First-principles data

LAK gives ZrNiSi [Pnma, #62] (geometry optimized at the r²SCAN level, axis convention b < a < c) a ballistic-limit conductance per cross-sectional area, current crossing the (111) plane of 0.0814 ×10¹⁵ S/m². HSE06 predicts that BaIrIn2 [Cmcm, #63] (at the r2SCAN equilibrium geometry, lattice constants ordered a < c < b) has a ballistic-limit conductance per cross-sectional area, current crossing the (001) plane of 0.374 ×10¹⁵ S/m², a ballistic-limit conductance per cross-sectional area, current crossing the (100) plane of 0.422 ×10¹⁵ S/m², a ballistic-limit conductance per cross-sectional area, current crossing the (010) plane of 0.239 ×10¹⁵ S/m², a ballistic-limit conductance per cross-sectional area, current crossing the (110) plane of 0.407 ×10¹⁵ S/m², a ballistic-limit conductance per cross-sectional area, current crossing the (101) plane of 0.414 ×10¹⁵ S/m² and a ballistic-limit conductance per cross-sectional area, current crossing the (011) plane of 0.356 ×10¹⁵ S/m². r2SCAN predicts that BaPb3-type YAl3 (r2SCAN lattice parameters and atomic positions) has a ballistic-limit conductance per cross-sectional area, current crossing the (0001) plane of 0.404 ×10¹⁵ S/m², a ballistic-limit conductance per cross-sectional area, current crossing the (10-10) plane of 0.377 ×10¹⁵ S/m², a ballistic-limit conductance per cross-sectional area, current crossing the (11-20) plane of 0.383 ×10¹⁵ S/m² and a ballistic-limit conductance per cross-sectional area, current crossing the (10-11) plane of 0.385 ×10¹⁵ S/m². LAK gives NaSi6 [Cmcm] (r2SCAN structure, axes a < b < c) a ballistic-limit conductance per cross-sectional area, current crossing the (001) plane of 0.277 ×10¹⁵ S/m², a ballistic-limit conductance per cross-sectional area, current crossing the (100) plane of 0.451 ×10¹⁵ S/m², a ballistic-limit conductance per cross-sectional area, current crossing the (010) plane of 0.169 ×10¹⁵ S/m², a ballistic-limit conductance per cross-sectional area, current crossing the (110) plane of 0.430 ×10¹⁵ S/m², a ballistic-limit conductance per cross-sectional area, current crossing the (101) plane of 0.442 ×10¹⁵ S/m² and a ballistic-limit conductance per cross-sectional area, current crossing the (011) plane of 0.211 ×10¹⁵ S/m². r2SCAN gives CaPtCd [Pnma, #62] (geometry optimized at the r²SCAN level, axis convention b < a < c) a ballistic-limit conductance per cross-sectional area, current crossing the (001) plane of 0.435 ×10¹⁵ S/m², a ballistic-limit conductance per cross-sectional area, current crossing the (100) plane of 0.386 ×10¹⁵ S/m², a ballistic-limit conductance per cross-sectional area, current crossing the (010) plane of 0.398 ×10¹⁵ S/m², a ballistic-limit conductance per cross-sectional area, current crossing the (110) plane of 0.427 ×10¹⁵ S/m², a ballistic-limit conductance per cross-sectional area, current crossing the (101) plane of 0.400 ×10¹⁵ S/m² and a ballistic-limit conductance per cross-sectional area, current crossing the (011) plane of 0.429 ×10¹⁵ S/m². PBEsol predicts that W2N [I41/amd, #141] (r2SCAN lattice parameters and atomic positions) (remark: the lattice has imaginary phonons at 295 K in one or more functionals) has a ballistic-limit conductance per cross-sectional area, current crossing the (001) plane of 0.754 ×10¹⁵ S/m², a ballistic-limit conductance per cross-sectional area, current crossing the (100) plane of 0.908 ×10¹⁵ S/m², a ballistic-limit conductance per cross-sectional area, current crossing the (110) plane of 0.905 ×10¹⁵ S/m², a ballistic-limit conductance per cross-sectional area, current crossing the (101) plane of 0.895 ×10¹⁵ S/m² and a ballistic-limit conductance per cross-sectional area, current crossing the (111) plane of 0.902 ×10¹⁵ S/m². r2SCAN + spin-orbit coupling predicts that Sc5Pd4Si6 [Immm] (r2SCAN structure, axes a < b < c) has a ballistic-limit conductance per cross-sectional area, current crossing the (111) plane of 0.249 ×10¹⁵ S/m². r2SCAN predicts that Pt2Mo-type VNi2 [Immm] (r2SCAN structure, axes a < b < c) has a ballistic-limit conductance per cross-sectional area, current crossing the (111) plane of 1.33 ×10¹⁵ S/m². LAK predicts that L12 MgAg3 [Pm-3m] (remark: not checked against measurements) has a ballistic-limit conductance per cross-sectional area, current crossing the (001) plane of 0.830 ×10¹⁵ S/m², a ballistic-limit conductance per cross-sectional area, current crossing the (110) plane of 0.896 ×10¹⁵ S/m², a ballistic-limit conductance per cross-sectional area, current crossing the (111) plane of 0.875 ×10¹⁵ S/m² and a direction-averaged specific Sharvin conductance of 0.870 ×10¹⁵ S/m². LAK gives FeB-type ZrSi (r²SCAN geometry, b < c < a setting) a ballistic-limit conductance per cross-sectional area, current crossing the (001) plane of 0.224 ×10¹⁵ S/m², a ballistic-limit conductance per cross-sectional area, current crossing the (100) plane of 0.239 ×10¹⁵ S/m², a ballistic-limit conductance per cross-sectional area, current crossing the (010) plane of 0.246 ×10¹⁵ S/m², a ballistic-limit conductance per cross-sectional area, current crossing the (110) plane of 0.241 ×10¹⁵ S/m², a ballistic-limit conductance per cross-sectional area, current crossing the (101) plane of 0.236 ×10¹⁵ S/m² and a ballistic-limit conductance per cross-sectional area, current crossing the (011) plane of 0.244 ×10¹⁵ S/m². HSE06 predicts that Pd8In2Se [P4/mmm, #123] (r2SCAN lattice parameters and atomic positions) has a ballistic-limit conductance per cross-sectional area, current crossing the (001) plane of 0.195 ×10¹⁵ S/m², a ballistic-limit conductance per cross-sectional area, current crossing the (100) plane of 0.307 ×10¹⁵ S/m², a ballistic-limit conductance per cross-sectional area, current crossing the (110) plane of 0.304 ×10¹⁵ S/m², a ballistic-limit conductance per cross-sectional area, current crossing the (101) plane of 0.302 ×10¹⁵ S/m² and a ballistic-limit conductance per cross-sectional area, current crossing the (111) plane of 0.304 ×10¹⁵ S/m². PBEsol gives ScNiGe [Pnma] (r2SCAN structure, axes b < a < c) a ballistic-limit conductance per cross-sectional area, current crossing the (111) plane of 0.517 ×10¹⁵ S/m².